First-principles data

Formula  Symmetry  System  Functional  Remark  Result
tetragonal thorium nitride bromide  P4/nmm  C substituting for N  r²SCAN+rVV10 with HSE06 band edges  further charges may be stable  trap level E_t − E_v (3+/1−) 1.58 eV; trap depth E_c − E_t (3+/1−) 2.05 eV
monoclinic ordered Sr0.75Ca0.25HfO3  Pm  N substituting for O, multiplicity 2, Wyckoff letter c, fractional position 0.71, 0.29, 0.69  DD-RSH-CAM  further charges may be stable  trap level E_t − E_v (3+/2+) 2.38 eV; trap depth E_c − E_t (3+/2+) 4.92 eV; trap level E_t − E_v (2+/0) 2.75 eV; trap depth E_c − E_t (2+/0) 4.55 eV; trap level E_t − E_v (0/1−) 3.30 eV; trap depth E_c − E_t (0/1−) 4.00 eV
Ca2Ta2O7  C2/m  La on Ca's site  HSE  further charges may be stable  trap level E_t − E_v (1+/1−) 5.50 eV; trap depth E_c − E_t (1+/1−) 0.75 eV
HfZrO4  Pc  vacancy of O next to a vacancy of Zr, an ordered alloy  HSE  -  trap level E_t − E_v (2−/3−) 5.03 eV; trap depth E_c − E_t (2−/3−) 0.55 eV; trap level E_t − E_v (3−/4−) 5.37 eV; trap depth E_c − E_t (3−/4−) 0.21 eV
rhombohedral silver bismuth selenide  -  Se vacancy  r²SCAN with HSE06 band edges  further charges may be stable  trap level E_t − E_v (2+/0) 0.30 eV; trap depth E_c − E_t (2+/0) 0.42 eV
Sr2TbAlSe5  Cmc21  Sr vacancy, site 4a at 0 0.12 0  r²SCAN+rVV10 with HSE06 band edges  further charges may be stable; 4f levels left out  trap level E_t − E_v (1−/2−) 0.81 eV; trap depth E_c − E_t (1−/2−) 1.65 eV
orthorhombic ordered CdTe0.75S0.25  Pmm2  vanadium substituting for Cd, at (0, 0.5, 0.06) on the 1b Wyckoff position  r²SCAN+rVV10 with HSE06 band edges  -  trap level E_t − E_v (1+/0) 0.62 eV; trap depth E_c − E_t (1+/0) 0.73 eV
β-gallium(III) oxide  C2/m  S–C defect pair (S_O–C_O)  HSE  at or just beyond a band edge in HSE06  trap level E_t − E_v (0/2−) 4.42 eV; trap depth E_c − E_t (0/2−) -0.23 eV